Simulation summary

## AlOs (No. 221), He in an interstitial position (He_i), at 1 bar He, assuming no compound formation
r2SCAN+rVV10 on rescaled r2SCAN geometries results
remark: not checked against measurements
log10 of the equilibrium concentration of dissolved He in atoms per host atom at 100 °C: -74.1
log10 of the equilibrium concentration of dissolved He in atoms per host atom at 400 °C: -43.7
log10 of the equilibrium concentration of dissolved He in atoms per host atom at 800 °C: -29.7